Calculated properties

crystal; case; theory; remark; result
m-HfO2; (Ba_Hf + Sn_Hf) complex, charge -2, atom: O with 1 Sn at 1.95 Å, 1 Hf at 2.02 Å and 1 Ba at 2.39 Å, 1.9 Å from the defect; HSE06 ΔSCF on r2SCAN geometries; such values missed their lab check; "core-level O 1s binding-energy shift (relative to the same site in the perfect crystal) -0.81 eV; core-level O 1s binding-energy shift (relative to the mean over O's sites in the perfect crystal) -1.07 eV"
non-crystalline In–Ga–Zn oxide with [In]:[Ga]:[Zn] = 2:3:1; "O atom (neighbours Ga at 1.84 Å (which has 4 O), Ga at 1.87 Å (4 O), In at 2.17 Å (5 O); 2.86 Å from the defect) at an O vacancy (charge +2; the missing O was bonded to 2 Ga and 1 Zn; nearest metals Zn at 2.2 Å, In at 2.5 Å, Ga at 2.7 Å, Ga at 3.0 Å and Zn at 3.2 Å)"; LAK ΔSCF on r2SCAN geometries; "not checked against measurements; a learned potential made the glass; without the cell's charged background, about 0.2 eV higher per unit of positive charge"; core-level O 1s binding-energy shift (relative to its element's mean in the defect-free film) 1.38 eV
clean β-Ga2O3(010) slab; "O atom (bonded to C, and to Ga of the surface; O-C 1.25 Å, O-surface Ga 1.98 Å) of intact adsorbed Mo(CO)6, coverage 0.73 per nm²"; r2SCAN ΔSCF on r2SCAN+rVV10 geometries; "not checked against measurements; the surface is metastable, as it has a lower form"; "core-level O 1s binding-energy shift (relative to O bonded to C in gaseous hexacarbonylmolybdenum) -1.63 eV; initial-state part of the O 1s shift (relative to O bonded to C in gaseous hexacarbonylmolybdenum) -0.63 eV; final-state (screening) part of the O 1s shift (relative to O bonded to C in gaseous hexacarbonylmolybdenum) -1.00 eV"
amorphous In-Ga-Zn oxide (In:Ga:Zn = 3:2:1); O atom (neighbours Ga at 1.88 Å (which has 4 O), In at 2.13 Å (6 O), In at 2.26 Å (6 O)), defect-free, quenched sample 5; HSE06 ΔSCF on r2SCAN geometries; "not checked against measurements; a learned potential made the glass"; core-level O 1s binding-energy shift (relative to its element's mean in the defect-free film) -0.16 eV
amorphous In-Zn oxide (In:Zn = 5:1); "O atom (of a hydroxyl; neighbours In at 2.23 Å (which has 5 O), In at 2.23 Å (5 O), In at 2.27 Å (6 O); H at 0.988 Å; 0.99 Å from the defect) at interstitial H (charge +1; as a hydroxyl; nearest metals In at 2.6 Å, In at 2.8 Å, In at 2.9 Å, In at 2.9 Å and In at 3.1 Å)"; r2SCAN ΔSCF; "a learned potential made the glass; without the cell's charged background, about 0.2 eV higher per unit of positive charge"; core-level O 1s binding-energy shift (relative to its element's mean in the defect-free film) 1.92 eV
bilayer of a-La2O3 on top of a-HfO2; "O atom (bonded to 3 La at 2.29 to 2.57 Å; 2.2 Å from the defect's centre; 5.2 Å into the amorphous La2O3 from the interface) at an O vacancy (charge +2; 3.5 Å into the amorphous La2O3 from the interface) in a stack"; r2SCAN ΔSCF on HSE06 geometries; "atoms' shifts narrowly missed their lab check; one small model of the interface; includes a wider rearrangement of the stack"; core-level O 1s binding-energy shift (relative to the mean line inside the amorphous La2O3 without the defect) -0.10 eV
amorphous In-Zn oxide (In:Zn = 1:3); "O atom (neighbours Zn at 1.89 Å (which has 4 O), Zn at 1.94 Å (3 O), In at 2.08 Å (5 O); 2.73 Å from the defect) at an O vacancy with one H 3.0 Å away (charge -1; as H on metal; the missing O was bonded to 1 In and 3 Zn; the metals nearest to the vacant site are Zn at 1.4 Å, Zn at 1.5 Å, In at 2.1 Å, Zn at 2.5 Å and Zn at 3.2 Å)"; LAK ΔSCF on r2SCAN geometries; "not checked against measurements; a learned potential made the glass; it may ionize in a larger cell; metals trap two of the electrons, and in HSE06 such forms are almost never as stable as charge +1; without the cell's charged background, about 0.2 eV higher per unit of positive charge"; core-level O 1s binding-energy shift (relative to its element's mean in the defect-free film) -0.86 eV
bilayer of a-HfO2 on top of a-InGaZn4O7; "O atom (bonded to 1 In at 2.00 Å, 1 Hf at 2.00 Å and 1 Zn at 2.04 Å; bonded to the added In; 1.2 Å into the amorphous HfO2 from the interface) at In on Hf's site (charge -1; 0.6 Å into the amorphous HfO2 from the interface) in a stack"; r2SCAN ΔSCF on HSE06 geometries; "atoms' shifts narrowly missed their lab check; one small model of the interface"; core-level O 1s binding-energy shift (relative to the same atom without the defect) -0.38 eV
non-crystalline In–Ga–Zn oxide with [In]:[Ga]:[Zn] = 3:1:1; "O atom (of a hydroxyl; neighbours In at 2.13 Å (which has 5 O), In at 2.16 Å (5 O); H at 0.983 Å; 0.98 Å from the defect) at interstitial H (charge -1; as a hydroxyl; nearest metals In at 2.4 Å, In at 2.7 Å, In at 2.7 Å, In at 3.0 Å and Ga at 3.2 Å)"; HSE06 ΔSCF on r2SCAN geometries; "a learned potential made the glass; the structure isn't a minimum in HSE06; it may ionize in a larger cell; metals trap two of the electrons, and in HSE06 such forms are almost never as stable as charge +1; without the cell's charged background, about 0.2 eV higher per unit of positive charge"; core-level O 1s binding-energy shift (relative to its element's mean in the defect-free film) 1.25 eV
non-crystalline In–Ga–Zn oxide with [In]:[Ga]:[Zn] = 1:4:1; "O atom (neighbours Ga at 1.86 Å (which has 4 O), Ga at 1.94 Å (5 O), Zn at 2.05 Å (4 O), Zn at 2.17 Å (4 O); 2.48 Å from the defect) at an O vacancy holding one H (charge -1; as H on metal; the missing O was bonded to 3 Ga and 1 Zn; nearest metals Ga at 1.5 Å, Ga at 1.8 Å, Zn at 2.2 Å, Ga at 2.4 Å and Zn at 3.4 Å)"; r2SCAN ΔSCF; "not checked against measurements; a learned potential made the glass; it may ionize in a larger cell; metals trap two of the electrons, and in HSE06 such forms are almost never as stable as charge +1; without the cell's charged background, about 0.2 eV higher per unit of positive charge"; core-level O 1s binding-energy shift (relative to its element's mean in the defect-free film) -0.15 eV
indium zinc oxide (amorphous, 2 In per 1 Zn); "O atom (of a hydroxyl; neighbours In at 2.19 Å (which has 6 O), In at 2.22 Å (6 O), In at 2.25 Å (6 O); H at 1.012 Å; 1.01 Å from the defect) at interstitial H (charge +1; as a hydroxyl; nearest metals In at 2.6 Å, In at 2.7 Å, In at 2.8 Å, In at 2.9 Å and In at 3.0 Å)"; r2SCAN ΔSCF; "a learned potential made the glass; without the cell's charged background, about 0.2 eV higher per unit of positive charge"; core-level O 1s binding-energy shift (relative to its element's mean in the defect-free film) 1.22 eV
HfO2/SiO2/(001) Si heterostructure; "O atom (bonded to 2 Si at 1.66 to 1.67 Å with an angle of 166°; 5.5 Å from the defect's centre; 2.8 Å into the amorphous SiO2 from the Si/SiO2 interface at the channel's lower face) at an O vacancy (charge 0; 2.6 Å into the amorphous SiO2 from the SiO2/HfO2 interface nearest the channel's lower face) in a stack"; PBEsol ΔSCF on HSE06 geometries; "atoms' shifts narrowly missed their lab check; one small model of the interface"; "core-level O 1s binding-energy shift (relative to the mean line inside the amorphous SiO2 on the channel's upper face without the defect) 0.42 eV; initial-state part of the O 1s shift (relative to the mean line inside the amorphous SiO2 on the channel's upper face without the defect) 0.69 eV; final-state (screening) part of the O 1s shift (relative to the mean line inside the amorphous SiO2 on the channel's upper face without the defect) -0.27 eV"
SiO2-covered Si(001); "O atom (bonded to 1 H at 1.00 Å and 1 Si at 1.59 Å with an angle of 117°; 3.3 Å from the defect's centre; 4.0 Å into the amorphous SiO2 from the interface) at a Si dangling bond (backed by three O) with added S (charge -1; 2.9 Å into the amorphous SiO2 from the interface) in a stack"; HSE06 ΔSCF; "atoms' shifts narrowly missed their lab check; one small model of the interface"; core-level O 1s binding-energy shift (relative to the mean line inside the amorphous SiO2 without the defect) -1.80 eV
indium gallium oxide (amorphous, 1 In per 1 Ga); "O atom (neighbours Ga at 2.01 Å (which has 4 O), In at 2.17 Å (5 O), In at 2.19 Å (6 O), In at 2.22 Å (5 O); 1.63 Å from the defect) at an O vacancy (charge +2; the missing O was bonded to 4 In; nearest metals In at 2.1 Å, In at 2.2 Å, In at 2.2 Å, In at 2.2 Å and Ga at 3.4 Å)"; r2SCAN ΔSCF; "not checked against measurements; a learned potential made the glass; without the cell's charged background, about 0.2 eV higher per unit of positive charge"; core-level O 1s binding-energy shift (relative to its element's mean in the defect-free film) 0.60 eV
bilayer of a-Hf0.5Zr0.5O2 on top of a-SiO2; "O atom (bonded to 3 Zr at 2.06 to 2.16 Å; 2.2 Å from the defect's centre; 5.6 Å into the amorphous Hf0.5Zr0.5O2 from the interface) at interstitial H (charge +1; 4.6 Å into the amorphous Hf0.5Zr0.5O2 from the interface) in a stack"; PBEsol ΔSCF on HSE06 geometries; "atoms' shifts narrowly missed their lab check; one small model of the interface"; "core-level O 1s binding-energy shift (relative to the mean line inside the amorphous Hf0.5Zr0.5O2 without the defect) -0.17 eV; initial-state part of the O 1s shift (relative to the mean line inside the amorphous Hf0.5Zr0.5O2 without the defect) -0.07 eV; final-state (screening) part of the O 1s shift (relative to the mean line inside the amorphous Hf0.5Zr0.5O2 without the defect) -0.10 eV"
clean TiN(100) slab; "O atom (in OS; bonded to S, and to Ti of the surface) of reacted SOCl2 (split into OS (on Ti) and 2 × Cl (on Ti)), coverage 0.86 per nm²"; PBEsol ΔSCF on r2SCAN+rVV10 geometries; "not checked against measurements; other products may be lower"; core-level O 1s binding-energy shift (relative to O bonded to S in gaseous SOCl2, after adding the adsorbate-free surface's work function) -5.62 eV
hydroxylated (0001) slab of hexagonal La2O3 (OH coverage: 10.0 nm⁻²); "surface O atom (bonded to H and 2 La, and to Ta of the adsorbate; donating an H bond to O; 0.1 Å below the adsorbate-free surface's top heavy atom) beside the adsorbed product of the step O-H* + O-Ta(NMe2)4* → (O)2Ta(NMe2)3* + HNMe2 (earlier: Ta(NMe2)5 binds at O-H and loses NMe2 as HNMe2), coverage 0.83 per nm²"; PBEsol ΔSCF on r2SCAN+rVV10 geometries; "its lab check passed, but had no case like this; one of several forms of this termination; the surface is metastable, as it has a lower form; the substrate's O line converged slowly; the product may have lower forms; a little less sure, as it converged slowly"; core-level O 1s binding-energy shift (relative to the substrate's own line) 2.36 eV
gallium zinc oxide (amorphous, 5 Ga per 1 Zn); "O atom (neighbours Ga at 1.86 Å (which has 3 O), Ga at 1.87 Å (4 O), Ga at 2.18 Å (4 O); 2.77 Å from the defect) at an O vacancy with one H 2.4 Å away (charge -1; as H on metal; the missing O was bonded to 2 Ga and 1 Zn; the metals nearest to the vacant site are Ga at 1.5 Å, Zn at 1.7 Å, Ga at 2.1 Å, Ga at 2.6 Å and Ga at 2.9 Å)"; LAK ΔSCF on r2SCAN geometries; "not checked against measurements; a learned potential made the glass; metals trap two of the electrons; without the cell's charged background, about 0.2 eV higher per unit of positive charge"; core-level O 1s binding-energy shift (relative to its element's mean in the defect-free film) -0.52 eV
bilayer of a-Al2O3 on top of a-In3GaZn2O8; "O atom (bonded to 1 Al at 1.80 Å, 1 Ga at 1.87 Å and 1 In at 2.20 Å; 0.2 Å into the amorphous Al2O3 from the interface) in a stack"; HSE06 ΔSCF; "atoms' shifts narrowly missed their lab check; one small model of the interface"; core-level O 1s binding-energy shift (relative to the mean line inside the amorphous Al2O3) -0.11 eV
orthorhombic-phase Hf0.5Zr0.5O2 with TiN(111) top and bottom electrodes; "O atom (bonded to 1 Zr at 2.02 Å and 3 Ti at 2.07 to 2.12 Å; 2.9 Å from the defect's centre; 1.1 Å outside the electrode's outer plane that the polarization points towards) at Cl on O's site (1.6 Å into the orthorhombic Hf0.5Zr0.5O2 from the electrode's outer plane that the polarization points towards) in a stack"; LAK ΔSCF on r2SCAN geometries; "atoms' shifts narrowly missed their lab check; one small model of the interface; includes a wider rearrangement of the stack; atoms move off their sites; the stack's own moments are left out"; core-level O 1s binding-energy shift (relative to the same atom without the defect) 0.35 eV
bilayer of a-Al2O3 on top of a-InGaZnO4; "O atom (bonded to 3 Al at 1.73 to 1.90 Å; 4.3 Å from the defect's centre; 2.1 Å into the amorphous Al2O3 from the interface) at an O vacancy with 2 N in place of 2 O beside it (charge 0; 0.6 Å into the amorphous InGaZnO4 from the interface) in a stack"; r2SCAN ΔSCF on HSE06 geometries; "atoms' shifts narrowly missed their lab check; one small model of the interface; includes a wider rearrangement of the stack"; core-level O 1s binding-energy shift (relative to the same atom without the defect) 0.05 eV
nitrided SiO2 on the 4H-SiC{0001} faces; "O atom (bonded to 3 Si at 1.72 to 1.83 Å; 4.4 Å from the defect's centre; 3.5 Å into the amorphous SiO2 from the interface at the C face (000-1) of 4H-SiC) at an O vacancy (charge +2; 4.3 Å into the amorphous SiO2 from the interface at the C face (000-1) of 4H-SiC) in a stack"; PBEsol ΔSCF on HSE06 geometries; "atoms' shifts narrowly missed their lab check; one small model of the interface; atoms move off their sites"; "core-level O 1s binding-energy shift (relative to the mean line inside the amorphous SiO2 without the defect) 3.09 eV; initial-state part of the O 1s shift (relative to the mean line inside the amorphous SiO2 without the defect) 3.38 eV; final-state (screening) part of the O 1s shift (relative to the mean line inside the amorphous SiO2 without the defect) -0.29 eV"
SiO2 on the Si3N4 substrate; "O atom (bonded to 1 Si at 1.62 Å and 1 As at 1.90 Å with an angle of 119°; bonded to the added As; 0.8 Å into the amorphous Si3N4 from the interface) at a Si dangling bond (backed by two N and one O) with As in place of the Si (charge -2; at the interface) in a stack"; PBEsol ΔSCF on HSE06 geometries; "atoms' shifts narrowly missed their lab check; one small model of the interface"; "core-level O 1s binding-energy shift (relative to the same atom without the defect) -2.47 eV; initial-state part of the O 1s shift (relative to the same atom without the defect) -1.85 eV; final-state (screening) part of the O 1s shift (relative to the same atom without the defect) -0.62 eV"
gallium zinc oxide (amorphous, 1 Ga per 2 Zn); "O atom (neighbours Zn at 1.91 Å (which has 4 O), Zn at 1.96 Å (3 O), Zn at 2.00 Å (4 O), Zn at 2.14 Å (4 O); 2.91 Å from the defect) at an O vacancy (charge +2; the missing O was bonded to 3 Zn; nearest metals Zn at 1.8 Å, Zn at 1.9 Å, Ga at 3.0 Å, Ga at 3.1 Å and Ga at 3.2 Å)"; r2SCAN ΔSCF; "not checked against measurements; a learned potential made the glass; includes a lasting rearrangement of the glass; without the cell's charged background, about 0.2 eV higher per unit of positive charge"; core-level O 1s binding-energy shift (relative to its element's mean in the defect-free film) 0.09 eV